Ca,W-codoped polar orthorhombic HfO₂ (Pca2₁) with 3.12% Ca and 3.12% W on the cation sites, cell relaxed to zero stress, single Hf₃₀CaWO₆₄ SQS, all units switched together via the tetragonal structure by PBEsol (remark: not checked against measurements) → energy of the switched state relative to the initial state, with the dopant sites unchanged -3.0 meV per formula unit, half the switched polarization along c 53.7 μC cm⁻²